Simulation summary

compound	space group	case	method	formation energy [eV]
L10 FePd	P4/mmm	neutral Fe vacancy, Fe-rich	r2SCAN	1.3
BaIrGa3	Imma	neutral Ir vacancy, Ir-rich	r2SCAN	2.2
Li3Hf9Ni3Pd5PtAl3Sn6	Cm	neutral Ni vacancy, Ni-rich	r2SCAN	2.7
PtY<sub>2</sub>Ge	Amm2	neutral Va<sub>Pt</sub>, Pt-rich	r2SCAN	2.6
Ca2Mg2As2Se	R-3m	neutral Se vacancy, Se-rich	r2SCAN	5.2
Pt<sub>9</sub>Ni<sub>3</sub>Ti<sub>3</sub>Sc	P4/mmm	neutral Va<sub>Ni</sub>, Ni-rich	r2SCAN	1.1
NbKTeO<sub>6</sub>	Ima2	neutral Va<sub>O</sub>, O-rich	r2SCAN	2.2
D024 HfPd3	P63/mmc	neutral Pd vacancy, Pd-rich	r2SCAN	2.3
cubic CdSe	F-43m	neutral Va<sub>Se</sub>, Se-rich	r²SCAN+rVV10	3.0
wolframite-type WMgO<sub>4</sub>	-	neutral Va<sub>W</sub>, W-rich	r2SCAN	14.2
Ti33GeSi14	F222	neutral Ti vacancy, Ti-rich	r2SCAN	0.2
CoBa<sub>2</sub>SbO<sub>6</sub>	P-6m2	neutral Va<sub>O</sub>, O-rich	r²SCAN+U	2.5
Ti<sub>4</sub>InN<sub>5</sub>	P-31m	neutral Va<sub>In</sub>, In-rich	r2SCAN	0.5
Pt<sub>3</sub>ThLi<sub>2</sub>	P6/mmm	neutral Va<sub>Pt</sub>, Pt-rich	r2SCAN	2.7
Mg<sub>2</sub>As<sub>2</sub>O<sub>7</sub>	P2<sub>1</sub>/c	neutral Va<sub>O</sub>, O-rich	LDA	2.2
Al<sub>4</sub>Cd<sub>4</sub>LiNa<sub>3</sub>P<sub>8</sub>	P1	neutral Va<sub>Cd</sub>, Cd-rich	r2SCAN	2.0
chalcopyrite-ordered GaInAs<sub>2</sub>	-	neutral Va<sub>In</sub>, In-rich	r2SCAN	3.7
Pt3In5	R-3m	neutral Pt vacancy, Pt-rich	r2SCAN	0.2
InAgMg<sub>2</sub>	P4/mmm	neutral Va<sub>Mg</sub>, Mg-rich	r2SCAN	0.7
PdMg<sub>9</sub>Si<sub>10</sub>P<sub>20</sub>	I-4	neutral Va<sub>Mg</sub>, Mg-rich	r2SCAN	4.1
BaSr3Ga2Nb2O12	P4/nmm	neutral O vacancy, O-rich	r2SCAN	5.6
La2Sn2O7	Fd-3m	neutral O vacancy, O-rich	r²SCAN+rVV10	4.9
AlZr<sub>3</sub>C<sub>2</sub> MAX phase	P6<sub>3</sub>/mmc	neutral Va<sub>Al</sub>, Al-rich	r2SCAN	2.3
Y5Ir13	P-6m2	neutral Ir vacancy, Ir-rich	r2SCAN	0.7
Ti<sub>7</sub>Zr<sub>5</sub>O<sub>24</sub>	Pc	neutral Va<sub>Ti</sub>, Ti-rich	r2SCAN	13.4
MnNi<sub>27</sub>O<sub>28</sub>	C2/m	neutral Va<sub>Ni</sub>, Ni-rich	r²SCAN+U	1.6
Zr<sub>6</sub>LiBCl<sub>12</sub>	R-3	neutral Va<sub>Cl</sub>, Cl-rich	r²SCAN+rVV10	4.5
Tm11Sb2Te20	P2/m	neutral Te vacancy, Te-rich	r2SCAN	0.3
YbY2HfSe6	R3	neutral Se vacancy, Se-rich	r2SCAN	4.7
K18Ni10Sn11O40	P1	neutral Sn vacancy, Sn-rich	r²SCAN+U	1.6
AlZr<sub>4</sub>C<sub>2</sub>	P6<sub>3</sub>/mmc	neutral Va<sub>C</sub>, C-rich	r2SCAN	3.2
GaAlO3	R3c	neutral O vacancy, O-rich	r2SCAN	5.9